{"formula": "vacancy–substitutional complex V_Se–Ru_W in a freestanding 2H-WSe2 sheet", "xc": "rev-vdW-DF2", "remark": "not checked against measurements", "binding energy (positive if they attract) (between neutral defects) [eV]": 1.20}
{"formula": "tetragonal As2CuY", "sg": "P4/nmm", "case": "r2SCAN structure", "xc": "r²SCAN+SOC + Boltzmann transport with a constant mean free path", "remark": "not checked against measurements", "transverse orbital magnetoresistance Δρ/ρ (averaged over three axes, with field times mean free path at 100 T nm) [%]": 1.3, "transverse orbital magnetoresistance Δρ/ρ (averaged over three axes, with field times mean free path at 1000 T nm) [%]": 47, "longitudinal orbital magnetoresistance Δρ/ρ (averaged over three axes, with field times mean free path at 100 T nm) [%]": 0.31, "longitudinal orbital magnetoresistance Δρ/ρ (averaged over three axes, with field times mean free path at 1000 T nm) [%]": 4.7}
{"formula": "polar orthorhombic (Pca21) HfO2 with Ti on 6.25% of the cation sites", "case": "(001) film at 0% biaxial strain, one quasi-random Hf30Ti2O64 cell", "xc": "DFT (LDA)", "remark": "not checked against measurements", "mean static permittivity (at fixed strain)": 22.8, "static permittivity normal to the film (at fixed strain)": 22.4, "mean optical permittivity": 5.32, "static permittivity along the long axis a (at fixed strain)": 20.5, "static permittivity along b (at fixed strain)": 25.6, "static permittivity along the polar axis c (at fixed strain)": 22.4}
{"formula": "zinc blende gallium phosphide", "case": "antisite P on the Ga sublattice (P_Ga), in its lowest form at each charge", "xc": "hybrid DFT (HSE06)", "remark": "not checked against measurements", "transition level above valence band (+1/0) [eV]": 1.22, "pressure coefficient of the transition level's height above the valence band (+1/0) [meV/GPa]": -11, "pressure coefficient of the transition level's depth below the conduction band (+1/0) [meV/GPa]": -10}
{"formula": "silylated SiO2 (α-cristobalite, (101) face) with 2.4 –OSi(CH₃)₃ and 2.4 residual OH per nm²", "case": "O atom (in C7H6O; bonded to C, and to Si of the surface) of reacted benzaldehyde (turned into C8H9O (with CH3 from the slab, on Si)), coverage 0.61 per nm²", "xc": "r²SCAN+rVV10", "remark": "one of several forms of this termination; other products may be lower", "bond length O-C [Å]": 1.42, "bond length O-Si (to the surface) [Å]": 1.64, "height above the adsorbate-free surface's top heavy atom [Å]": -1.3}
{"formula": "the second intermediate in the aqueous cleavage of the Si-C bond of SiF3-CH2SiH3 (a cluster model of SiC or SiCO) by water", "case": "3 further explicit waters, in pure water, associative path; at this point: adduct", "xc": "ωB97M-V/SMD//B3LYP-D4", "Si-C Wiberg bond order (bond to the leaving group)": 0.75, "intrinsic atomic orbital charge on the central Si [e]": 1.92, "intrinsic atomic orbital charge on the leaving C [e]": -1.13, "Si-O Wiberg bond order (new bond)": 0.65}
{"formula": "silicon-I", "case": "Fe-Al pair (Fe_i–Al_Si), charge 0, spin 3/2, about Cs symmetry, nucleus: Si with 3 Si at 2.35 to 2.36 Å, 1 Al at 2.49 Å and 1 Fe at 2.68 Å, 2.68 Å from the atom with the most spin", "xc": "hybrid DFT (HSE06)", "net spin on the atom (in its Voronoi cell) [electrons]": 0.024, "net s spin on the atom (in its PAW sphere) [electrons]": 0.003, "net p spin on the atom (in its PAW sphere) [electrons]": 0.010}
{"formula": "polar orthorhombic (Pca21) ZrO2 with Y on 12.5% of the cation sites and compensating vacancies on 3.12% of the O sites", "case": "(111) film at +2% biaxial strain, one quasi-random Zr28Y4O62 cell, single domain, axis 1 the long one and 3 along the polarization as counted from fluorite", "xc": "DFT (PBEsol)", "remark": "not checked against measurements; the polar phase is strongly distorted; a more distorted form of the stress-free polar phase is lower", "elastic constant C44 [GPa]": 53, "elastic constant C55 [GPa]": 38, "elastic constant C66 [GPa]": 73}
{"formula": "amorphous Ga-Zn oxide (Ga:Zn = 2:1)", "case": "O atom (neighbours Ga at 1.77 Å (which has 3 O), Zn at 1.96 Å (5 O), Zn at 1.99 Å (4 O); 2.62 Å from the defect) at an O vacancy holding two H (charge +1; as two H on metals; the missing O was bonded to 2 Ga and 1 Zn; nearest metals Zn at 1.8 Å, Ga at 1.9 Å, Ga at 2.2 Å, Ga at 3.0 Å and Ga at 3.3 Å)", "xc": "DFT (r2SCAN)", "remark": "a learned potential made the glass; the structure isn't a minimum in HSE06; this form is never the stable one in HSE06", "net s spin on the atom (in its PAW sphere) [electrons]": 0.002, "net p spin on the atom (in its PAW sphere) [electrons]": 0.088}
{"formula": "bare monoclinic ZrO2(-111)", "case": "F atom (in F5W; bonded to W; 2.6 Å above the adsorbate-free surface's top heavy atom; one of 2 alike) of reacted WF6 (split into F5W (on O and Zr) and F (on Zr)), coverage 0.75 per nm²", "xc": "PBEsol ΔSCF on r²SCAN+rVV10 geometries", "remark": "not checked against measurements; other products may be lower", "core-level F 1s binding-energy shift (relative to F bonded to W in gaseous WF6) [eV]": -3.59}
{"formula": "gaseous Nb(NtBu)(NEt2)", "case": "name: (tert-butylimido)(diethylamido)niobium", "xc": "B2GP-PLYP-D3(BJ)//ωB97X-D3(BJ)", "remark": "not checked against measurements; a ground state's spin is unsure", "vertical ionization energy [eV]": 6.08, "adiabatic ionization energy (the cation is rearranged) [eV]": 5.09, "vertical electron affinity [eV]": 0.44, "adiabatic electron affinity [eV]": 0.60, "anion vertical detachment energy [eV]": 0.69}
{"formula": "gas-phase reaction Hf(tBu)4 → HfH(tBu)3 + Me2C=CH2", "xc": "r²SCAN-D4//PBE0-D3(BJ)", "remark": "not checked against measurements", "reaction enthalpy at 298 K [kJ/mol]": 92.3}
{"formula": "the aqueous cleavage of the Si-C bond of Si(OH)3-CH2Cl (a cluster model of a low-k film, as made or after a plasma) by HF", "case": "3 further explicit waters, etchant at 1 mol/L, associative path", "xc": "PBE0-D3(BJ)/SMD//B3LYP-D4", "remark": "this method missed its lab check; the change with temperature is unreliable", "log10 of the Eyring rate per bond in s⁻¹ (80 °C, 1 mol/L of etchant)": -9.9}
{"formula": "InGaZnO4 (amorphous, low density, 4.75 g/cm³)", "case": "Ga atom (bonded to 4 O at 1.83 to 1.90 Å) (the lower in coupling of 2 such), defect-free, quenched sample 3", "xc": "DFT (r2SCAN)", "remark": "such values missed their lab check; a learned potential made the glass", "quadrupole coupling C_Q of ⁷¹Ga [MHz]": -17.8, "field-gradient asymmetry η": 0.43}
{"formula": "cubic copper (Cu)", "sg": "Fm-3m", "case": "suspended (110)-oriented film, 2.28 nm in thickness,, 18 atomic layers, 300 K, current along [1-10], by projection on atomic spheres", "xc": "DFT (r2SCAN)", "share of the ballistic conductance (layer 7 from the top) [%]": 5.6, "share of the ballistic conductance (layer 8 from the top) [%]": 5.5, "share of the ballistic conductance (layer 9 from the top) [%]": 5.6}
{"formula": "clean (110) facet of Mo", "case": "reaction Mo(CO)6 → Mo(CO)5* + CO* at a full inhibitor layer of hexanethiol (bound by HexSH → C6H13* + S* + ½ H2; 2.6 per nm²), 1.54 nm² cell", "xc": "r²SCAN+rVV10", "remark": "not checked against measurements; other bonds change too; the inhibitors move aside, over an unknown barrier; the top may be a constrained point on the way into the layer", "transition-state energy (relative to the separated reactants) [eV]": 0.01, "shift of the transition-state energy by the inhibitor (inhibited less uninhibited surface, each at its best site) [eV]": 5.33}